{"formula": "NiSc3Zn2", "sg": "No. 123", "case": "(110) face, 9.1 Å thick layer", "xc": "DFT (r2SCAN)", "work function [eV]": 3.76}
{"formula": "Ag2HgGeTe4", "sg": "I-4", "xc": "PET-OMAD-S (machine-learned potential)", "shear modulus (VRH average) [GPa]": 13.38, "Hill-averaged Young's modulus [GPa]": 36.43, "second-order elastic constant C11 [GPa]": 55.50, "second-order elastic constant C12 [GPa]": 38.28, "second-order elastic constant C13 [GPa]": 38.08, "second-order elastic constant C33 [GPa]": 53.37}
{"formula": "Ca3In3Mg2", "sg": "No. 71", "case": "(100) face, 11.7 Å thick layer", "xc": "mBEEF", "remark": "doubtful: it includes the strain energy of another functional's geometry", "γ_surf [J/m²]": 0.89}
{"formula": "Al3AsInP3", "sg": "No. 8", "case": "(010) face, 4.0 Å thick layer", "xc": "hybrid DFT (HSE06)", "calculated bandgap [eV]": 2.83}